DFT results

formula & symmetry & case & method & remark & initial-state O 1s BE shift vs. pristine bulk (one atom, 3.2 Å from defect center) [eV] & initial-state O 1s BE shift vs. pristine bulk (one atom, 3.6 Å from defect center) [eV] & initial-state O 1s BE shift vs. pristine bulk (one atom, 3.7 Å from defect center) [eV] & initial-state O 1s BE shift vs. pristine bulk (one atom, 5.0 Å from defect center) [eV] & initial-state O 1s ΔBE referenced to the defect-free host (1 atom, distance to defect center 5.1 Å, algebraic minimum over 2 nonequivalent sites at that distance) [eV] & O 1s BE shift vs. defect-free bulk in the initial-state approximation (single atom 5.1 Å from the defect centre, higher-valued of 2 environments at this distance) [eV] \\
\hline
alpha-quartz SiO2 & P3221 & vacancy of O next to a vacancy of Si, charge 0 & DFT (r2SCAN) & such values missed their lab check; the pair came apart as it relaxed & 0.04 & -0.09 & 0.27 & 0.02 & -0.08 & 0.14 \\